Simulation summary

Cu1 Se3 Y4 (I4/mmm, no. 139)
functional: r2SCAN meta-GGA
intraband plasma frequency: 2.77 eV
square root of the mean-square Fermi velocity: 3.24 ×10⁵ m/s
figure of merit ρ_0λ: 22.0 ×10⁻¹⁶ Ω m²
minimum plasma frequency: 2.39 eV
largest principal value of ω_p: 2.95 eV
ρλ product along the best axis: 19.3 ×10⁻¹⁶ Ω m²

Sc12Cu6In (Im-3)
functional: r2SCAN meta-GGA
intraband plasma frequency: 1.70 eV
square root of the mean-square Fermi velocity: 2.24 ×10⁵ m/s
figure of merit ρ_0λ: 43.6 ×10⁻¹⁶ Ω m²

La5 Pt1 Se4 (I4/mmm, no. 139)
functional: r²SCAN+rVV10
intraband plasma frequency: 3.11 eV
square root of the mean-square Fermi velocity: 4.34 ×10⁵ m/s
figure of merit ρ_0λ: 24.4 ×10⁻¹⁶ Ω m²
minimum plasma frequency: 2.43 eV
largest principal value of ω_p: 3.40 eV
ρλ product along the best axis: 21.3 ×10⁻¹⁶ Ω m²

Al1 Ga8 In2 (P4/mmm, no. 123)
functional: r2SCAN meta-GGA
intraband plasma frequency: 7.76 eV
square root of the mean-square Fermi velocity: 10.7 ×10⁵ m/s
figure of merit ρ_0λ: 9.18 ×10⁻¹⁶ Ω m²
minimum plasma frequency: 6.66 eV
largest principal value of ω_p: 8.26 eV
ρλ product along the best axis: 8.29 ×10⁻¹⁶ Ω m²

Hf5 Nb1 Ru4 (P4/mmm, no. 123)
functional: r2SCAN meta-GGA
intraband plasma frequency: 4.09 eV
square root of the mean-square Fermi velocity: 5.14 ×10⁵ m/s
figure of merit ρ_0λ: 16.1 ×10⁻¹⁶ Ω m²
minimum plasma frequency: 2.96 eV
largest principal value of ω_p: 4.56 eV
ρλ product along the best axis: 12.8 ×10⁻¹⁶ Ω m²

Sn3 Sr2 (Immm, no. 71)
functional: r2SCAN meta-GGA
intraband plasma frequency: 4.90 eV
square root of the mean-square Fermi velocity: 8.18 ×10⁵ m/s
figure of merit ρ_0λ: 17.8 ×10⁻¹⁶ Ω m²
minimum plasma frequency: 1.52 eV
largest principal value of ω_p: 7.26 eV
ρλ product along the best axis: 8.91 ×10⁻¹⁶ Ω m²

Ni4Sb3As (P-6m2)
functional: r2SCAN meta-GGA
intraband plasma frequency: 5.75 eV
square root of the mean-square Fermi velocity: 6.71 ×10⁵ m/s
figure of merit ρ_0λ: 10.9 ×10⁻¹⁶ Ω m²
minimum plasma frequency: 4.71 eV
largest principal value of ω_p: 6.20 eV
ρλ product along the best axis: 9.47 ×10⁻¹⁶ Ω m²

Cu1 In1 Pd4 (C2/m, no. 12)
functional: r2SCAN meta-GGA
intraband plasma frequency: 5.84 eV
square root of the mean-square Fermi velocity: 7.37 ×10⁵ m/s
figure of merit ρ_0λ: 11.0 ×10⁻¹⁶ Ω m²
minimum plasma frequency: 5.36 eV
largest principal value of ω_p: 6.08 eV
ρλ product along the best axis: 9.99 ×10⁻¹⁶ Ω m²